Relaxed structures from a DFT study of Te on Sb's site at the Sb core of the 90° Shockley partial in AlSb (F-43m)

They can include metastable forms and reference structures, such as a clean host or a free molecule. Learned potentials proposed many of the starting structures, and made any amorphous part.

The defect in the dipole's cell (Al288Sb287Te, charge +1), relaxed in r2SCAN:
576
Lattice="21.3824 -21.4636 0.0156 23.9224 21.4636 -0.0279 0 0 17.4789" pbc="T T T"
Sb 22.249 -18.337 0.014
Al 24.75 -17.434 0.016
Sb 24.636 -14.757 0.01
Sb 17.072 -14.743 0.013
Al 19.603 -13.848 0.014
Sb 11.96 -11.17 0.024
Sb 19.564 -11.168 0.011
Al 22.092 -10.279 0.008
Sb 22.127 -7.599 0.009
Sb 29.616 -7.621 0
Al 32.125 -6.769 0.008
Al 9.373 -6.665 0.019
Al 17.097 -6.689 0.002
Al 24.65 -6.701 0.004
Sb 32.189 -4.088 0.032
Sb 9.278 -3.988 0.02
Sb 24.781 -4.02 0.003
Al 4.176 -3.118 0.015
Al 19.793 -3.125 0.001
Sb 20.167 -0.464 -0.003
Al 1.232 0.456 0.027
Sb 23.028 3.126 -0.002
Sb 38.589 3.087 0.02
Sb 15.637 3.26 -0.008
Al 25.562 4.041 -0.002
Al 41.116 4.043 -0.006
Al 18.128 4.078 0.003
Sb 18.204 6.735 0.007
Sb 25.688 6.715 0.001
Sb 33.328 6.656 0.038
Al 20.705 7.611 0
Al 28.223 7.605 0.008
Al 35.872 7.585 0.004
Sb 20.73 10.279 0.004
Sb 28.267 10.285 0.003
Al 15.718 11.099 0.027
Al 23.233 11.185 -0.003
Al 30.8 11.18 0.017
Sb 23.192 13.861 -0.008
Sb 30.773 13.864 -0.001
Al 18.203 14.658 -0.008
Al 25.703 14.762 -0.009
Sb 25.581 17.437 -0.018
Al 20.55 18.317 -0.013
Sb 3.781 -0.452 0.095
Al 8.662 0.429 0.064
Al 33.298 3.954 0.092
Sb 15.706 13.772 0.05
Al 34.69 -3.247 0.157
Al 15.098 0.671 0.318
Sb 35.243 -0.668 0.749
Al 12.733 0.659 1.402
Sb 13.325 -3.89 2.02
Sb 37.88 -0.652 1.95
Al 13.264 -6.594 2.118
Sb 31.333 -0.49 2.128
Al 26.468 0.47 2.108
Sb 11.941 3.168 2.057
Al 7.07 4.076 2.141
Al 14.386 4.144 2.15
Al 9.479 7.629 2.12
Sb 18.49 -18.318 2.196
Al 21.007 -17.417 2.2
Sb 20.875 -14.745 2.195
Sb 28.368 -14.724 2.17
Al 15.759 -13.882 2.199
Al 23.39 -13.855 2.192
Sb 15.752 -11.181 2.191
Sb 23.345 -11.18 2.189
Sb 30.83 -11.178 2.167
Al 33.351 -10.371 2.182
Al 18.294 -10.277 2.197
Al 25.853 -10.279 2.19
Al 10.697 -10.227 2.213
Sb 33.324 -7.709 2.186
Sb 18.334 -7.588 2.203
Sb 25.88 -7.605 2.187
Sb 10.71 -7.516 2.201
Al 20.877 -6.701 2.195
Al 28.39 -6.724 2.181
Sb 5.493 -3.993 2.208
Sb 21.013 -4.02 2.2
Sb 28.488 -4.045 2.18
Al 38.322 -3.276 2.184
Al 30.987 -3.16 2.196
Al 15.971 -3.067 2.16
Al 23.555 -3.111 2.185
Al 8.021 -3.04 2.244
Sb 23.911 -0.444 2.167
Al 19.044 0.443 2.218
Al 42.798 0.482 2.155
Sb 4.609 3.117 2.183
Sb 19.298 3.118 2.189
Sb 26.835 3.133 2.172
Al 37.187 3.904 2.198
Al 21.805 4.026 2.188
Al 29.411 4.007 2.182
Sb 37.135 6.62 2.182
Sb 21.928 6.701 2.187
Sb 29.505 6.694 2.186
Sb 14.452 6.788 2.185
Al 16.965 7.599 2.193
Al 24.44 7.614 2.187
Al 32.06 7.57 2.232
Sb 16.978 10.259 2.208
Sb 24.485 10.293 2.185
Sb 32.093 10.276 2.202
Al 19.476 11.148 2.19
Al 27.006 11.196 2.186
Sb 19.44 13.819 2.19
Sb 26.981 13.877 2.18
Al 21.932 14.738 2.18
Al 29.507 14.788 2.186
Sb 21.801 17.412 2.168
Al 24.292 18.332 2.165
Sb 23.93 21.002 2.173
Al 35.838 -6.96 2.283
Sb 16.551 -0.448 2.255
Al 5.106 0.461 2.253
Sb 34.536 3.042 2.326
Te 35.791 -4.214 2.428
Sb 7.706 -0.367 2.413
Al 33.773 0.473 2.66
Sb 12.774 -0.405 3.935
Sb 14.508 -7.517 4.34
Sb 32.076 -4.269 4.345
Al 12.167 -3.001 4.265
Sb 27.587 -0.452 4.332
Sb 41.492 -0.459 4.277
Al 30.086 0.473 4.26
Al 38.917 0.471 4.258
Sb 15.554 3.109 4.313
Al 41.113 4.037 4.346
Al 10.74 4.114 4.266
Sb 10.722 6.772 4.293
Al 20.545 18.337 4.339
Sb 22.258 -18.332 4.383
Al 24.76 -17.432 4.385
Sb 17.07 -14.751 4.378
Sb 24.631 -14.762 4.377
Al 19.603 -13.856 4.378
Al 27.131 -13.868 4.371
Sb 11.962 -11.181 4.39
Sb 19.568 -11.178 4.376
Sb 27.077 -11.201 4.37
Al 22.095 -10.286 4.374
Al 29.58 -10.334 4.358
Al 14.49 -10.226 4.366
Sb 29.57 -7.677 4.366
Sb 22.132 -7.609 4.372
Al 32.089 -6.909 4.385
Al 17.073 -6.656 4.385
Al 24.65 -6.703 4.37
Al 9.455 -6.54 4.391
Sb 39.473 -4.113 4.412
Sb 17.171 -3.968 4.394
Sb 24.778 -4.027 4.366
Sb 9.484 -3.808 4.394
Al 4.148 -3.13 4.381
Al 19.761 -3.105 4.381
Al 27.295 -3.124 4.363
Sb 3.778 -0.46 4.376
Al 15.274 0.422 4.412
Al 1.255 0.465 4.357
Al 22.71 0.458 4.39
Sb 23.044 3.125 4.369
Sb 30.663 3.101 4.394
Sb 38.565 3.124 4.365
Sb 8.244 3.256 4.358
Al 18.055 4.004 4.365
Al 25.578 4.037 4.36
Sb 33.324 6.644 4.444
Sb 18.171 6.68 4.376
Sb 25.704 6.718 4.365
Al 13.216 7.634 4.365
Al 20.676 7.578 4.37
Al 28.239 7.619 4.367
Al 35.873 7.571 4.376
Sb 13.207 10.287 4.374
Sb 20.715 10.251 4.371
Sb 28.293 10.309 4.366
Al 15.725 11.099 4.396
Al 23.218 11.168 4.37
Al 30.83 11.228 4.377
Sb 23.181 13.845 4.366
Sb 30.841 13.933 4.364
Al 18.201 14.679 4.382
Al 25.69 14.749 4.362
Sb 25.562 17.423 4.351
Sb 20.154 -0.445 4.453
Al 33.287 3.94 4.512
Sb 15.719 13.763 4.452
Al 34.45 -3.277 4.701
Al 8.825 0.665 4.697
Sb 34.005 -0.646 5.152
Al 11.185 0.651 5.781
Sb 31.342 -0.667 6.311
Sb 11.913 3.165 6.434
Sb 30.829 -11.187 6.542
Sb 15.773 -11.148 6.547
Al 13.26 -6.595 6.546
Sb 13.315 -3.888 6.539
Al 30.958 -3.3 6.538
Sb 37.902 -0.501 6.484
Al 26.453 0.486 6.541
Al 42.78 0.467 6.471
Al 14.406 4.033 6.51
Al 21.793 4.012 6.549
Sb 14.437 6.703 6.531
Al 9.482 7.615 6.495
Al 24.437 7.6 6.55
Sb 26.969 13.857 6.545
Al 21.926 14.746 6.546
Al 29.493 14.761 6.544
Sb 21.796 17.425 6.53
Al 24.292 18.34 6.532
Sb 23.954 21.016 6.51
Sb 18.465 -18.33 6.562
Al 20.989 -17.43 6.567
Sb 20.863 -14.755 6.567
Sb 28.363 -14.72 6.572
Al 23.381 -13.867 6.565
Al 15.802 -13.835 6.563
Sb 23.334 -11.191 6.562
Al 18.312 -10.266 6.559
Al 25.843 -10.295 6.553
Al 33.337 -10.343 6.577
Al 10.698 -10.232 6.574
Sb 33.328 -7.689 6.591
Sb 18.351 -7.587 6.553
Sb 25.862 -7.624 6.557
Sb 10.709 -7.521 6.572
Al 35.83 -6.864 6.647
Al 28.372 -6.763 6.556
Al 20.891 -6.702 6.556
Sb 28.447 -4.097 6.552
Sb 5.467 -4.028 6.557
Sb 21.026 -4.027 6.551
Al 38.233 -3.174 6.578
Al 7.982 -3.064 6.559
Al 23.567 -3.117 6.554
Al 15.928 -3.036 6.602
Sb 23.935 -0.453 6.564
Al 4.892 0.45 6.604
Al 18.831 0.45 6.622
Sb 4.602 3.126 6.559
Sb 19.272 3.109 6.555
Sb 26.818 3.147 6.555
Al 29.377 4.039 6.555
Al 37.281 4.027 6.587
Al 7.073 4.082 6.571
Sb 21.921 6.692 6.554
Sb 29.493 6.718 6.56
Sb 37.195 6.709 6.559
Al 16.94 7.576 6.558
Al 32.043 7.601 6.6
Sb 16.965 10.243 6.581
Sb 24.48 10.279 6.552
Sb 32.087 10.297 6.569
Al 19.469 11.129 6.555
Al 27.002 11.178 6.551
Sb 19.443 13.797 6.557
Sb 35.828 -4.208 6.726
Sb 7.378 -0.445 6.655
Sb 34.741 3.097 6.705
Sb 16.222 -0.365 6.771
Al 35.479 0.52 7.041
Sb 11.151 -0.432 8.295
Al 11.796 -3.03 8.626
Al 30.35 0.465 8.62
Al 39.158 0.457 8.617
Al 10.751 4.097 8.632
Sb 24.635 -14.758 8.749
Al 27.124 -13.822 8.743
Sb 27.09 -11.157 8.741
Al 14.501 -10.257 8.737
Al 22.093 -10.278 8.747
Al 29.601 -10.29 8.727
Sb 14.542 -7.565 8.708
Sb 22.128 -7.599 8.748
Sb 29.619 -7.62 8.741
Al 17.097 -6.689 8.741
Al 24.651 -6.701 8.744
Sb 39.48 -4.131 8.727
Sb 17.229 -4.013 8.736
Sb 24.785 -4.021 8.742
Al 19.794 -3.125 8.741
Al 27.311 -3.114 8.734
Sb 20.168 -0.464 8.737
Sb 27.763 -0.453 8.66
Sb 41.657 -0.466 8.689
Al 22.692 0.461 8.724
Sb 8.307 3.118 8.723
Sb 23.029 3.126 8.738
Sb 30.697 3.12 8.712
Sb 15.637 3.26 8.732
Al 25.563 4.041 8.739
Al 41.116 4.046 8.734
Al 18.127 4.08 8.741
Sb 18.202 6.737 8.744
Sb 25.688 6.715 8.742
Sb 10.714 6.752 8.677
Al 13.22 7.592 8.715
Al 20.703 7.613 8.74
Al 28.224 7.605 8.748
Al 35.873 7.587 8.745
Sb 13.214 10.246 8.726
Sb 20.728 10.282 8.745
Sb 28.267 10.285 8.743
Al 23.231 11.187 8.736
Sb 23.189 13.863 8.732
Sb 30.773 13.864 8.738
Al 18.185 14.67 8.731
Al 25.701 14.762 8.73
Sb 25.578 17.438 8.719
Al 20.551 18.318 8.723
Sb 22.248 -18.337 8.753
Al 24.749 -17.435 8.755
Sb 17.073 -14.74 8.753
Al 19.604 -13.847 8.754
Sb 11.96 -11.169 8.764
Sb 19.565 -11.167 8.75
Al 32.127 -6.758 8.767
Al 9.373 -6.666 8.759
Sb 32.194 -4.08 8.761
Sb 9.277 -3.988 8.76
Al 4.173 -3.119 8.753
Sb 3.78 -0.453 8.833
Al 8.661 0.429 8.803
Al 1.231 0.455 8.767
Sb 38.589 3.095 8.758
Al 33.3 3.957 8.835
Sb 33.328 6.658 8.778
Al 15.716 11.111 8.767
Al 30.8 11.179 8.757
Sb 15.694 13.774 8.814
Al 34.708 -3.271 8.96
Al 15.098 0.671 9.057
Sb 35.248 -0.665 9.482
Al 12.733 0.659 10.141
Sb 37.893 -0.661 10.68
Sb 13.325 -3.89 10.759
Al 26.471 0.468 10.848
Sb 11.941 3.168 10.797
Sb 18.488 -18.318 10.936
Al 21.005 -17.417 10.939
Sb 20.875 -14.745 10.935
Sb 28.365 -14.728 10.91
Al 15.759 -13.882 10.938
Al 23.389 -13.855 10.932
Sb 15.752 -11.181 10.93
Sb 23.345 -11.18 10.928
Sb 30.827 -11.184 10.906
Al 33.344 -10.369 10.921
Al 18.294 -10.276 10.937
Al 25.853 -10.279 10.929
Sb 33.336 -7.719 10.926
Sb 18.335 -7.588 10.942
Sb 25.88 -7.606 10.927
Sb 10.71 -7.516 10.941
Al 20.878 -6.701 10.934
Al 28.39 -6.724 10.921
Al 13.265 -6.594 10.858
Sb 5.491 -3.993 10.947
Sb 21.016 -4.02 10.94
Sb 28.494 -4.046 10.92
Al 38.259 -3.302 10.931
Al 31.001 -3.174 10.941
Al 15.971 -3.067 10.9
Al 23.559 -3.112 10.924
Sb 31.342 -0.499 10.871
Sb 23.913 -0.445 10.906
Al 42.796 0.481 10.896
Sb 4.607 3.115 10.922
Sb 19.297 3.119 10.927
Sb 26.837 3.131 10.911
Al 37.185 3.904 10.939
Al 21.805 4.027 10.927
Al 29.413 4.005 10.922
Al 7.068 4.074 10.88
Al 14.386 4.144 10.889
Sb 37.136 6.621 10.922
Sb 21.927 6.702 10.926
Sb 29.506 6.693 10.926
Sb 14.452 6.787 10.924
Al 9.475 7.626 10.859
Al 16.964 7.602 10.931
Al 24.439 7.616 10.926
Sb 16.975 10.26 10.946
Sb 24.483 10.294 10.924
Sb 32.093 10.275 10.942
Al 19.471 11.156 10.929
Al 27.005 11.197 10.925
Sb 19.431 13.826 10.929
Sb 26.979 13.878 10.919
Al 21.923 14.741 10.919
Al 29.506 14.788 10.925
Sb 21.801 17.414 10.908
Al 24.291 18.331 10.904
Sb 23.929 21.002 10.913
Al 10.697 -10.228 10.953
Al 35.826 -6.864 11.037
Al 8.02 -3.041 10.983
Sb 16.551 -0.447 10.995
Al 19.044 0.444 10.957
Al 5.104 0.459 10.992
Al 32.061 7.569 10.973
Sb 34.536 3.042 11.068
Sb 35.797 -4.211 11.167
Sb 7.705 -0.368 11.153
Al 33.785 0.467 11.398
Sb 12.774 -0.405 12.674
Al 12.167 -3.001 13.004
Sb 41.489 -0.459 13.017
Al 30.091 0.467 12.998
Al 38.908 0.465 12.979
Al 10.739 4.113 13.006
Sb 10.721 6.77 13.032
Sb 22.256 -18.333 13.123
Al 24.758 -17.433 13.124
Sb 17.07 -14.752 13.117
Sb 24.63 -14.763 13.117
Al 19.602 -13.857 13.118
Al 27.13 -13.869 13.11
Sb 11.962 -11.182 13.13
Sb 19.568 -11.178 13.115
Sb 27.076 -11.202 13.11
Al 22.094 -10.287 13.113
Al 29.578 -10.334 13.095
Al 14.49 -10.226 13.106
Sb 29.57 -7.678 13.105
Sb 22.132 -7.609 13.112
Sb 14.509 -7.517 13.08
Al 32.087 -6.9 13.106
Al 17.073 -6.656 13.124
Al 24.65 -6.703 13.109
Al 9.455 -6.539 13.13
Sb 32.089 -4.264 13.101
Sb 39.487 -4.105 13.14
Sb 17.172 -3.968 13.133
Sb 24.782 -4.028 13.106
Sb 9.483 -3.808 13.133
Al 4.146 -3.131 13.122
Al 19.762 -3.105 13.12
Al 27.301 -3.126 13.103
Sb 3.777 -0.461 13.116
Sb 27.59 -0.454 13.072
Al 1.254 0.464 13.096
Al 22.71 0.457 13.128
Sb 15.554 3.11 13.053
Sb 23.043 3.125 13.108
Sb 30.664 3.097 13.134
Sb 38.564 3.12 13.105
Sb 8.243 3.255 13.097
Al 18.055 4.005 13.104
Al 25.578 4.037 13.098
Al 41.11 4.035 13.086
Sb 18.17 6.681 13.114
Sb 25.704 6.718 13.104
Al 13.215 7.634 13.104
Al 20.675 7.58 13.109
Al 28.239 7.62 13.105
Al 35.874 7.57 13.116
Sb 13.208 10.284 13.11
Sb 20.713 10.253 13.108
Sb 28.293 10.309 13.105
Al 15.726 11.099 13.138
Al 23.216 11.17 13.109
Al 30.829 11.228 13.116
Sb 23.179 13.847 13.103
Sb 30.84 13.933 13.104
Al 18.187 14.689 13.123
Al 25.688 14.749 13.101
Sb 25.559 17.423 13.092
Al 20.551 18.338 13.084
Sb 20.155 -0.444 13.192
Al 15.274 0.423 13.152
Sb 33.324 6.642 13.185
Sb 15.715 13.751 13.177
Al 34.504 -3.304 13.341
Al 33.287 3.938 13.253
Al 8.824 0.664 13.436
Sb 34.004 -0.685 13.879
Al 11.185 0.65 14.52
Sb 31.349 -0.668 15.051
Sb 37.901 -0.507 15.218
Al 42.778 0.465 15.206
Sb 11.913 3.164 15.173
Al 14.406 4.032 15.25
Al 9.482 7.614 15.233
Sb 18.465 -18.331 15.301
Al 20.989 -17.431 15.306
Sb 20.863 -14.756 15.307
Sb 28.363 -14.721 15.311
Al 23.381 -13.867 15.304
Al 15.801 -13.837 15.302
Sb 15.772 -11.15 15.286
Sb 23.334 -11.191 15.302
Sb 30.829 -11.188 15.28
Al 18.312 -10.267 15.298
Al 25.842 -10.295 15.292
Al 33.337 -10.344 15.309
Al 10.698 -10.232 15.313
Sb 33.328 -7.691 15.316
Sb 18.35 -7.588 15.292
Sb 25.861 -7.624 15.297
Sb 10.709 -7.521 15.311
Al 28.372 -6.762 15.291
Al 20.89 -6.702 15.296
Al 13.26 -6.595 15.286
Sb 28.449 -4.096 15.298
Sb 5.467 -4.028 15.296
Sb 21.026 -4.027 15.29
Sb 13.315 -3.888 15.278
Al 30.959 -3.298 15.27
Al 38.226 -3.182 15.293
Al 7.982 -3.064 15.299
Al 23.567 -3.117 15.292
Al 15.928 -3.035 15.341
Sb 23.935 -0.453 15.303
Al 4.892 0.449 15.343
Al 26.453 0.486 15.278
Sb 4.602 3.126 15.298
Sb 19.272 3.109 15.294
Sb 26.818 3.146 15.294
Al 21.793 4.012 15.287
Al 29.376 4.039 15.291
Al 37.28 4.02 15.326
Al 7.073 4.082 15.31
Sb 14.437 6.702 15.27
Sb 21.921 6.692 15.292
Sb 29.493 6.718 15.299
Sb 37.194 6.703 15.3
Al 16.941 7.571 15.3
Al 24.437 7.6 15.288
Al 32.043 7.601 15.338
Sb 16.968 10.237 15.32
Sb 24.48 10.279 15.29
Sb 32.086 10.297 15.309
Al 19.47 11.128 15.295
Al 27.002 11.178 15.29
Sb 19.445 13.796 15.289
Sb 26.969 13.858 15.283
Al 21.927 14.745 15.286
Al 29.493 14.761 15.283
Sb 21.798 17.424 15.275
Al 24.294 18.34 15.277
Sb 23.953 21.016 15.251
Al 35.83 -6.867 15.363
Sb 35.82 -4.211 15.449
Sb 7.378 -0.445 15.395
Al 18.831 0.45 15.361
Sb 34.741 3.085 15.447
Sb 16.222 -0.365 15.51
Al 35.469 0.499 15.753
Sb 11.151 -0.432 17.034
Al 39.156 0.448 17.348
Al 30.346 0.468 17.349
Sb 14.541 -7.566 17.448
Al 11.796 -3.029 17.365
Sb 27.76 -0.45 17.399
Sb 41.656 -0.468 17.429
Al 10.751 4.097 17.371
Sb 10.714 6.753 17.416
Al 27.125 -13.821 17.482
Sb 27.09 -11.156 17.481
Al 14.5 -10.258 17.476
Al 29.602 -10.292 17.464
Sb 39.47 -4.142 17.451
Sb 17.228 -4.013 17.475
Al 27.304 -3.111 17.472
Al 22.691 0.461 17.462
Sb 8.307 3.119 17.463
Sb 30.694 3.121 17.45
Al 13.22 7.591 17.455
Sb 13.213 10.247 17.462
